Simulation summary

HISS gives a neutral Se vacancy (site 2 of 4) in MgHgSe2 (P1) (32-atom cell) a computed widest DOS gap near the Fermi level E<sub>F</sub> of 2.216 eV and a computed E<sub>LUMO</sub> − E<sub>HOMO</sub> of 2.216 eV.

PBEsol predicts that a neutral Nb-site vacancy in TaNbN<sub>2</sub> (P-3m1) (supercell of 36 atoms) has a density of electronic states g(E) within roughly 0.4 eV on either side of the Fermi level of 0.331 states/eV per atom.

PBEsol+DMFT gives Fe<sub>7</sub>Ga<sub>3</sub> (C2/m) a largest persistent d-electron local moment in the paramagnet of 1.886 μB and a largest instantaneous d-electron local moment of 2.382 μB.

r²SCAN predicts that VTi<sub>3</sub>C<sub>3</sub>N (R3m) has a density of electronic states g(E) within roughly 0.4 eV on either side of the Fermi level of 0.325 states/eV per atom.

PET-MAD-S 1.6 (machine-learned potential) gives ScZr<sub>2</sub>Zn<sub>3</sub> (P4/mmm) a modulus of rigidity (Hill average) of 26.59 GPa, a Young's modulus E in the Hill approximation of 72.79 GPa, an elastic stiffness c11 of 111.3 GPa, an elastic stiffness c12 of 78.83 GPa, an elastic stiffness c13 of 86.85 GPa and an elastic stiffness c33 of 103.6 GPa.

r²SCAN predicts that Hf<sub>5</sub>VRu<sub>4</sub> (110) (P4/mmm) (film 9.1 angstroms in thickness) (remark: doubtful) has a vacuum work function of 4.35 eV.

r²SCAN gives BaPd<sub>2</sub>InGe (100) (P4/nmm) (film 4.5 angstroms in thickness) a density of electronic states g(E) within roughly 0.2 eV on either side of the Fermi level of 0.423 states/eV per atom.

AM05 gives a Nb-for-Ti substitution in TiRhCu<sub>4</sub> (F-43m) (1 in every 4 substituted) a density of electronic states g(E) within roughly 0.4 eV on either side of the Fermi level of 0.587 states/eV per atom.

r²SCAN gives a (100)-oriented film of BaTiNiAs<sub>2</sub> (t ≈ 12 Å, outermost Ti atoms replaced with Zr) (remark: doubtful) a vacuum work function of 3.80 eV.

MACE-MPA-0 (machine-learned potential) predicts that Fe<sub>4</sub>Co<sub>3</sub> (I4/mmm) (remark: without LO-TO splitting) has a highest optical phonon frequency at Γ of 271 cm-1.

PBEsol gives ZrMn<sub>2</sub>P<sub>2</sub> (I4/mmm) a mean atomic volume of 13.0 A^3/atom.

PBEsol gives RbScHgBr<sub>6</sub> (11-20) (P312) (film 14.1 angstroms in thickness) a surface energy of 0.10 J m⁻².

HSE06 gives a neutral Ga-site vacancy in Ga<sub>2</sub>BAs<sub>3</sub> (I-4m2) (supercell of 54 atoms) a computed widest DOS gap near the Fermi level E<sub>F</sub> of 0.837 eV.

HSE06 gives a Sc-for-Cu substitution in stannite-type CZTSe (1 in every 10 substituted) (remark: doubtful) a computed widest DOS gap near the Fermi level E<sub>F</sub> of 0.487 eV. As measured, undoped Cu2ZnSnSe4 (tetragonal, I-4) has a band gap of 1.0 eV.

r2SCAN+SOC predicts that a neutral native Te interstitial in La<sub>3</sub>Bi<sub>2</sub>Te (Immm) (30-atom simulation cell, with respect to the elemental phases) (remark: doubtful: it includes the strain energy of another functional's geometry) has a defect formation energy of 1.40 eV.

HSE06 gives a neutral Zr vacancy (site 2 of 3) in ZrTaC2 (P3m1) (36-atom cell) a density of electronic states g(E) within roughly 0.4 eV on either side of the Fermi level of 0.221 states/eV per atom.

HSE06 predicts that a neutral native Cu interstitial in IrCuB (Fdd2) (24-atom simulation cell, with respect to the elemental phases) (remark: doubtful: it includes the strain energy of another functional's geometry) has a defect formation energy of 1.65 eV.

r²SCAN gives Li substituting for Sn in cubic BaSnO3 (Pm-3m) (1 in 8) a total spin moment per cell of 3 μB and a maximum spin magnetic moment on a single atom of 0.287 μB.

SOGGA gives a C-for-P substitution in Li<sub>5</sub>PS (P4/mmm) (1 in every 8 substituted) a total spin moment per cell of 0.999 μB and a maximum spin magnetic moment on a single atom of 0.242 μB.

r²SCAN predicts that PbO2 (Pnma) (remark: doubtful: the average over energy may be far from the value at the Fermi level itself, and can even change the other way) has a density of electronic states g(E) within roughly 0.4 eV on either side of the Fermi level of 0.545 states/eV per atom.

r²SCAN gives Al<sub>2</sub>In<sub>4</sub>N<sub>5</sub>As (Cm) an energy of mixing ΔE<sub>mix</sub> (reference states: In<sub>6</sub>N<sub>5</sub>As and Al<sub>6</sub>N<sub>5</sub>As, both in space group P31m) of 33.93 meV per atom.

r2SCAN+D3(BJ)-ATM predicts that an As-for-S substitution in a sheet of YZnPS (1 in every 8 substituted) has a total spin moment per cell of 1 μB and a maximum spin magnetic moment on a single atom of 0.479 μB.

r²SCAN predicts that Sr<sub>2</sub>ScAgTe<sub>4</sub> (P2/m) has a computed E<sub>gap</sub> of 0.43 eV.

HSE06 predicts that MgCd<sub>4</sub>O<sub>5</sub> (100) (I-4) (film 3.9 angstroms in thickness) has an IP of 6.53 eV.